We ran r2SCAN on monoclinic IrMg6O36V11 in #8 (remark: the magnetic order is undecided) and found that its net moment is 0.0 μB/atom.
When LuBi3O6 in Cm is calculated with r²SCAN+U, the shear modulus is 34 GPa and the Young's modulus is 85 GPa.
When monoclinic Co2ScSi2Ti in #14 is calculated with r2SCAN, the density is 5.38 g/cm³, the energy above competing phases is 15 meV/atom, the cohesive energy is 5.34 eV/atom and the states at Fermi level is 0.38 per eV per atom.
We ran r2SCAN on hexagonal GeHfPt in #186 and found that its density is 13.01 g/cm³, its energy above competing phases is 44 meV/atom and its cohesive energy is 6.33 eV/atom.